Computed values

| Compound | Space group | System | Method | Remark | WF [eV] |
|---|---|---|---|---|---|
| Ga2Pd3Mg3 | Cmcm, #63 | (001) face, film thickness 13.1 Å | HSE06 | - | 4.31 |
| Sc4Y5Mg | P4/mmm, #123 | (110) face, film thickness 9.7 Å | PBEsol | - | 2.97 |
| uranium oxide selenide (UOSe) | P4/nmm, #129 | (100) face, film thickness 7.6 Å | PBEsol | doubtful | 4.08 |
| Nb2HfC3 | P-3m1, #164 | (10-10) face, film thickness 8.3 Å | LDA | - | 4.52 |
| Al5CuRh6 | Cmmm, #65 | (010) face, film thickness 6.3 Å | r2SCAN+D3(BJ)-ATM | - | 4.87 |
| ZrVCN | R-3m, #166 | (11-20) face, film thickness 6.2 Å | HSE06 | - | 3.34 |
| Cu2NiTi | P4/nmm, #129 | (001) face, film thickness 10.4 Å | LDA | - | 4.99 |
| ZrIn3 | - | (100) film, about 11 Å thick, with Al for the outermost In | r2SCAN | - | 4.16 |
| InNbZr2 | P4/mmm, #123 | (110) face, film thickness 12.4 Å | r2SCAN+D3(BJ) | - | 4.27 |
| MnFe2Ni | P3m1 | (11-20) surface, 7.3 Å film | HSE06 | doubtful | 3.76 |
| Fe5Co3Pd2 | P4/mmm | (101) surface, 5.4 Å film | HSE06 | - | 4.16 |
| RuTa4 | I4/m, #87 | (110) face, film thickness 10.2 Å | MGGAC | - | 4.14 |